HSE06-D3//r2SCAN+rVV10 gives HCOOH adsorbed on Si(100)-(2×1), with one Cl on each dimer atom (coverage 0.85 per nm², reacted: 1 of its O on 1 Si, its C on 1 Si, inserted into a surface bond, and in the surface 1 Si-Si bond opened) (remark: not checked against measurements; other products may be lower) an energy change on reactive adsorption of the gas-phase molecule (negative if exothermic) of -0.23 eV.
rev-vdW-DF2//r2SCAN+rVV10 predicts that SiMe3(NEt2) adsorbed on hydroxylated anatase TiO2(001), with 4.7 terminal OH per nm² (coverage 0.78 per nm², reacted: SiC7H20N (with H from the surface, unbound)) (remark: not checked against measurements; the real surface's reconstruction is left out; other products may be lower) has an energy change on reactive adsorption of the gas-phase molecule (negative if exothermic) of -1.22 eV.
rev-vdW-DF2//r2SCAN+rVV10 gives MoF₆ adsorbed on amorphous Si₃N₄ (NH₂: 4.3 nm⁻², NH: 4.3 nm⁻²) (coverage 0.86 per nm², reacted: split into MoF5 (on N) and F (on Si), 1 Mo-F bond opened) (remark: not checked against measurements; one small patch, and a learned potential made the glass; the surface is metastable, as it has a lower form; other products may be lower) an energy change on reactive adsorption of the gas-phase molecule (negative if exothermic) of -3.01 eV.
ωB97M-V//r2SCAN+rVV10 gives α-quartz SiO₂(0001) (9.7 geminal silanols per nm²) with adsorbed HCHO (coverage 0.70 per nm², reacted: CH3O2 (with OH from the surface, on Si)) (remark: the same calculation in r2SCAN+rVV10 missed its lab check; other products may be lower) an energy change on reactive adsorption of the gas-phase molecule (negative if exothermic) of -0.74 eV.
r2SCAN+rVV10 predicts that Si₂H₆/(2×2)-O/Ru(0001) with a quarter monolayer of hcp-site O (coverage 0.99 per nm², reacted: split into 2 × SiH2 (on O and Ru) and 2 × H (on Ru), 2 Si-H and 1 Si-Si bonds opened) (remark: not checked against measurements) has an energy change on reactive adsorption of the gas-phase molecule (negative if exothermic) of -5.71 eV.
rev-vdW-DF2//r2SCAN+rVV10 predicts that acetic acid adsorbed on amorphous HfO2 with 6.7 F per nm² (coverage 0.84 per nm², reacted: split into C2H3O2 (on Hf) and H (on O), 1 O-H bond opened) (remark: not checked against measurements; one small patch, and a learned potential made the glass; the surface is metastable, as it has a lower form; other products may be lower) has an energy change on reactive adsorption of the gas-phase molecule (negative if exothermic) of -1.47 eV.
vdW-DF2 gives AsH₃ adsorbed on the clean Co(0001) surface (coverage 1.19 per nm², reacted: split into As (on Co) and 3 × H (on Co), 3 As-H bonds opened) (remark: the same calculation in r2SCAN+rVV10 missed its lab check; other products may be lower) an energy change on reactive adsorption of the gas-phase molecule (negative if exothermic) of -2.09 eV.